{"compound": "K2CdI2Br2", "space_group": "Ama2", "method": "r²SCAN+rVV10", "first-neighbor distance r(Cd–Br) [Å]": 2.62, "first-neighbor distance r(Cd–I) [Å]": 2.79, "first-neighbor distance r(K–Br) [Å]": 3.21}
{"compound": "Ba2YbCu3O7", "space_group": "Pmmm", "method": "r2SCAN", "first-neighbor distance r(Cu–O) [Å]": 1.85, "first-neighbor distance r(Yb–O) [Å]": 2.36, "first-neighbor distance r(Ba–O) [Å]": 2.72}
{"compound": "Cr2NbV3(PO4)6", "space_group": "P1", "method": "r²SCAN+U", "first-neighbor distance r(P–O) [Å]": 1.49, "first-neighbor distance r(Nb–O) [Å]": 1.91, "first-neighbor distance r(V–O) [Å]": 1.93, "first-neighbor distance r(Cr–O) [Å]": 2.09}
{"compound": "Sr3Ag9In2", "space_group": "Immm", "method": "r2SCAN", "Ag–Ag nearest-neighbor distance [Å]": 2.79, "first-neighbor distance r(Ag–In) [Å]": 2.85, "first-neighbor distance r(Sr–Ag) [Å]": 3.29}